Calculated properties

According to r2SCAN+rVV10, a film of Au(100) on Pr$_{2}$O$_{2}$Se(0001) has a shortest distance across of 2.32 Å and an interface dipole of 1.27 eV.
According to r2SCAN meta-GGA, monoclinic Ga$_{2}$Si$_{2}$O$_{7}$ in P2$_{1}$/c has an energy of formation of -2.6 eV per atom.
According to r2SCAN+rVV10, a film of SmRh(110) on GaAs(110) has a shortest distance across of 2.43 Å and an interface dipole of -1.01 eV.
At the r2SCAN+rVV10 with HSE06 band edges level, the antimonene/In2Se3-tet vdW heterojunction shows an electron barrier from the lower sheet into the upper of 0.514 eV.
According to GGA-PBEsol, Ni2HfSb in P63/mmc has a bulk modulus of 169 GPa.
According to r2SCAN+rVV10 with HSE06 band edges, Pm(0001) deposited on BeO(11$\bar{2}$0) (remark: this method failed a lab check: a barrier's change between two metals on one substrate; 4f levels left out) has an electron barrier of 4.20 eV and a hole barrier of 5.39 eV.
At the r2SCAN meta-GGA level, the a-ZrO$_{2}$–Tl$_{3}$Lu interface (remark: a learned potential made the glass) shows a work function of the parted electrode of 3.35 eV and a unrelaxed work of separation of 1.66 J/m².
At the HSE06 with r2SCAN's spin-orbit shift level, the InOCl/ZrSe$_{3}$ vdW heterojunction shows a theoretical lower sheet's gap of 1.22 eV and a theoretical upper sheet's gap of 4.25 eV.